When a surface O atom (bonded to Zn, In and Ga; 2.3 Å below the adsorbate-free surface's top heavy atom) beside intact adsorbed SiMe3(NHSiMe3) on bare a-InGaZnO4 surface (coverage 0.86 per nm²) is calculated with PBEsol ΔSCF on r²SCAN+rVV10 geometries (remark: its lab check passed, but had no case like this; one small patch, and a learned potential made the glass; a bond of the surface opens), the core-level O 1s binding energy (from the vacuum level of the adsorbate-free surface, calibrated to one measured line) is 536.35 eV and the core-level O 1s binding-energy shift (relative to the substrate's own line) is 0.26 eV.